DFT results

According to AMSET without the carriers' screening of phonons (r²SCAN's bands fitted to HSE06's, with spin-orbit coupling), SiC4 (Pn-3m) (temperature: 900, bands: hse06, carriers: holes, doping: 19) has an AMSET-predicted Seebeck coefficient α at nh = 10¹⁹ cm⁻³ and T = 900 K of 600 μV/K, a p-type PF_max (AMSET, 900 K) of 6.9 μW/(cm K²), a peak thermoelectric power factor (PF) for holes along the most favorable axis calculated with AMSET at 900 K of 6.9 μW/(cm K²), a ratio of the maximum p-type power factor along the best axis to the worst-axis power factor at the same carrier concentration (AMSET, 900 K) of 1.0 and a peak p-type ZT at 900 K with an assumed lattice thermal conductivity of 0.52.
According to r²SCAN+D4, TiSe5 (Fmm2) has an α_sol (flat surface) of 52 %, a plasmonic quality factor −ε1/ε2 at 633 nm of 0.15, a reflectance at 633 nm of 50 % and a polarization contrast in reflectance at 633 nm of 36 points.
According to the Boltzmann equation for a metal (r²SCAN, scaled by Ziman's formula, with PBEsol's spin-orbit correction), AlB2-type HfB2 (spin-orbit: if heavy) has a ρph(77 K) from Ziman's resistivity formula of 0.46 μΩ-cm.
At the DFT-r2SCAN level, Y2TcRuBeB3 (Pc) shows a G of 111 GPa and a Young modulus of 276 GPa.
According to DFT-r2SCAN, MgGa2GeN4(100) (Pmn2_1) has a surface energy per unit area of 1.94 J/m².
According to r²SCAN+U, MgNiMnF6(012) (Pmn2_1) has a surface energy per unit area of 0.77 J/m².
According to DFT-r2SCAN, Rb2Si2O5 (R-3) has a density of 3.17 g/cm^3, a formation energy ΔEcp relative to the most competing phases of 13 meV per atom and a cohesive energy per atom of 5.50 eV/atom. In experiments on Rb2Si2O5 (amorphous), the density is 3.275 g/cm³.
According to Boltzmann equation in the hybrid HSE06, with Ba's mass set to 40, BaNiO3 (P6_3cm) (temperature: 300, mass of: Ba, mass: 40.0) has a relative coherence contribution to the lattice thermal conductivity at room temperature (BTE, HSE06, mass of one element modified) of 7.42 %, a proportion of heat-carrying phonon scattering due to 4-phonon interactions at room temperature (Peierls-Boltzmann equation, HSE06 hybrid functional, one element assigned a different mass) of 8.2 %, a κL-weighted median phonon MFP at room temperature (HSE06 BTE, one element's atomic mass modified) of 16.7 nm, an a-axis phonon thermal conductivity κph at room temperature from HSE06 Boltzmann transport with one element's mass artificially changed of 2.86 W m-1 K-1, a lattice thermal conductivity along the b axis at room temperature from the Boltzmann transport equation in HSE06 with the atomic mass of one element changed of 2.86 W m-1 K-1 and a c-axis κL at room temperature (HSE06, phonon BTE, one element's mass modified) of 29.23 W m-1 K-1.
At the DFT-HSE06 level, ordered InAs0.25P0.75 (Pmn2_1) shows a calculated minimum direct band gap of 1.22 eV.
According to DFT-r2SCAN, CaNb2O6(101) (Pnma) has a surface energy per unit area of 0.96 J/m².
At the r²SCAN+rVV10 level, CuHg2CdGaTe5(150) (C222_1) shows a surface energy per unit area of 0.36 J/m².
At the DFT-r2SCAN level, Lu2HfZrAuTl3(104) (P4mm) shows a surface energy per unit area of 1.00 J/m².